First-principles data

AgBiP2S6 [P-1] by r2SCAN+rVV10 → energy of formation -0.4 eV/atom
La3C2 [P-3m1] by r2SCAN+rVV10 → energy of formation -0.2 eV/atom
NaIr$_{2}$P$_{2}$ [I4/mmm, no. 139] by DFT (r2SCAN) → energy of formation -0.6 eV/atom
LuNi$_{x}$Mn$_{1-x}$O$_{3}$ (x = 0.5) [Pnma, no. 62], random alloy by r2SCAN+U → energy of formation -2.8 eV/atom
Cd$_{x}$Fe$_{1-x}$Se (x = 0.938) [P6$_{3}$mc, no. 186], random alloy by r2SCAN+rVV10 → energy of formation -0.7 eV/atom
Ge$_{3}$F$_{8}$ [P2$_{1}$/c, no. 14] by r2SCAN+rVV10 → energy of formation -2.4 eV/atom
YFeGe$_{2}$ [P2$_{1}$/m, no. 11] by DFT (r2SCAN) → energy of formation -0.5 eV/atom
(Bi$_{x}$Cr$_{1-x}$)$_{2}$Te$_{3}$ (x = 0.75) [R-3m, no. 166], random alloy by r2SCAN+rVV10 → energy of formation -0.3 eV/atom
Pb0.875V0.125O [P4/nmm], random alloy by r2SCAN+rVV10 → energy of formation -1.3 eV/atom
Dy$_{3}$AgGeS$_{7}$ [P6$_{3}$, no. 173] by DFT (r2SCAN) → energy of formation -1.6 eV/atom
Y6Ge3S14 [P3] by DFT (r2SCAN) → energy of formation -1.7 eV/atom
Fe0.75Al0.25F3 [R-3c], random alloy by r2SCAN+U → energy of formation -2.9 eV/atom